{"compound": "AsTe", "space_group": "Fm-3m, cubic", "system": "+0.5% biaxial strain parallel to (001)", "method": "DFT (PBE)", "D(E) averaged from about 0.2 eV below to about 0.2 eV above EF [states/eV per atom]": 0.525, "mean Fermi velocity ⟨vF⟩ [10⁵ m/s]": 14.98}
{"compound": "Ru7Rh3", "space_group": "P-6m2, hexagonal", "system": "strained +4.5% in shear between [1-100] and [0001]", "method": "TPSS", "D(E) averaged from about 0.2 eV below to about 0.2 eV above EF [states/eV per atom]": 1.005, "shearing stress (τ) [GPa]": 5.569}
{"compound": "RhIrO4", "space_group": "Cmmm", "system": "-1% biaxial strain in the (100) plane", "method": "DFT (PBE)", "D(E) averaged from about 0.2 eV below to about 0.2 eV above EF [states/eV per atom]": 0.542, "strain energy per atom [meV/atom]": 4.458, "average in-plane stress (tensile positive) [GPa]": -6.408}
{"compound": "VSiC2", "space_group": "P6_3mc, hexagonal", "system": "-0.75% strain applied along the [1-100] axis", "method": "r2SCAN+rVV10", "D(E) averaged from about 0.2 eV below to about 0.2 eV above EF [states/eV per atom]": 0.463}
{"compound": "Li2ScTaIr4", "space_group": "R-3m, rhombohedral", "method": "PW91", "D(E) averaged from about 0.2 eV below to about 0.2 eV above EF [states/eV per atom]": 0.443}
{"compound": "Mg3SnSe2Te2", "space_group": "Pmmm, orthorhombic", "system": "+1.5% strain applied along the [001] axis", "method": "DFT (PBEsol)", "D(E) averaged from about 0.2 eV below to about 0.2 eV above EF [states/eV per atom]": 0.069, "strain energy per atom [meV/atom]": 1.351, "uniaxial stress σ (positive in tension) [GPa]": 1.165}
{"compound": "WP", "space_group": "P6_3/mmc, hexagonal", "method": "PW91", "D(E) averaged from about 0.2 eV below to about 0.2 eV above EF [states/eV per atom]": 0.393, "mean Fermi velocity ⟨vF⟩ [10⁵ m/s]": 6.551, "E − E(WC-type) [meV/atom]": 67.18}
{"compound": "D022 NbPd3", "space_group": "I4/mmm", "system": "-1.6% biaxial strain in the (100) plane", "method": "r2SCAN meta-GGA", "D(E) averaged from about 0.2 eV below to about 0.2 eV above EF [states/eV per atom]": 0.448, "mean Fermi velocity ⟨vF⟩ [10⁵ m/s]": 4.767, "strain energy per atom [meV/atom]": 6.399, "average in-plane stress (tensile positive) [GPa]": -4.294}
{"compound": "YAuAs2", "space_group": "P4/nmm", "method": "revTPSS", "D(E) averaged from about 0.2 eV below to about 0.2 eV above EF [states/eV per atom]": 0.293}
{"compound": "InSb", "space_group": "P4/mmm, tetragonal", "system": "optimized from a Cmmm geometry", "method": "optB88-vdW", "D(E) averaged from about 0.2 eV below to about 0.2 eV above EF [states/eV per atom]": 0.541, "mean Fermi velocity ⟨vF⟩ [10⁵ m/s]": 8.886, "total-energy difference E − E_P4/mmm [meV/atom]": 0.00}
{"compound": "PtCoNi2Si4", "space_group": "Pm, monoclinic", "method": "DFT (PBE)", "D(E) averaged from about 0.2 eV below to about 0.2 eV above EF [states/eV per atom]": 0.283}
{"compound": "Ti2SiGe", "space_group": "Pmmm, orthorhombic", "system": "strained +1.5% in shear between [010] and [001]", "method": "DFT (PBEsol)", "D(E) averaged from about 0.2 eV below to about 0.2 eV above EF [states/eV per atom]": 0.574, "strain energy per atom [meV/atom]": -0.327, "shearing stress (τ) [GPa]": -0.406}